Compound & Space group & Case & Functional & Remark & Surface energy [J/m²] \\
\hline
CuAu$_{5}$Sn$_{4}$ & I4 & (110) surface plane, 11.8 Å film & BLYP & doubtful: it includes the strain energy of another functional's geometry & 0.28 \\